rev-vdW-DF2 gives hydrogen transfer to the surface (SiH2Cl2* → SiHCl2* + H*) on Si-terminated C54-TiSi2(111) with an initial Br adatom density of 8.8 nm⁻² (1.36 nm² surface supercell) (remark: the layer has a lower arrangement that the search missed; the surface itself rearranges; counts from the reactant's rearranged layer; the top may be too high, as its layer is in a higher form than the reactant's; the search may have missed a lower arrangement of the layer; may include a further rebuilding of the surface; the layer is metastable) a dTS(Si-H), breaking bond of 1.90 angstrom, a modulus of the imaginary harmonic frequency of the transition structure on a rigid slab of 755 cm-1, a q_Bader(ads) at the TS of -0.31 e and a zero-point energy correction to the forward activation energy of -0.09 eV.
rev-vdW-DF2 predicts that the dissociation of adsorbed SiHOH into adsorbed SiOH and H on Mo(111) has a dTS(Si-H), breaking bond of 1.80 angstrom, a modulus of the imaginary harmonic frequency of the transition structure on a rigid slab of 437 cm-1, a q_Bader(ads) at the TS of -0.72 e and a zero-point energy correction to the forward activation energy of -0.04 eV.
rev-vdW-DF2 gives the reaction SiH4* → SiH3* + H* on Si-terminated tetragonal MoSi2(112) precovered with 4.0 N(CH3)2 per nm² (1.24 nm² surface supercell) (remark: the saddle has no imaginary mode on a rigid slab) a dTS(Si-H), breaking bond of 1.95 angstrom, a q_Bader(ads) at the TS of -0.44 e and a zero-point energy correction to the forward activation energy of -0.02 eV.
rev-vdW-DF2 predicts that the dissociation of adsorbed SiHF2 into adsorbed SiF2 and H on Ni/Si-terminated NiSi(010) (b < a < c setting) has a dTS(Si-H), breaking bond of 2.61 angstrom, a modulus of the imaginary harmonic frequency of the transition structure on a rigid slab of 376 cm-1, a q_Bader(ads) at the TS of -0.12 e and a zero-point energy correction to the forward activation energy of -0.08 eV.
rev-vdW-DF2 gives SiHOC(CH3)(CHC(CH3)(O))* → SiOC(CH3)(CHC(CH3)(O))* + H* on the Si-terminated PtSi(011) surface (b < a < c) a dTS(Si-H), breaking bond of 1.98 angstrom, a modulus of the imaginary harmonic frequency of the transition structure on a rigid slab of 646 cm-1, a q_Bader(ads) at the TS of -1.08 e and a zero-point energy correction to the forward activation energy of -0.11 eV.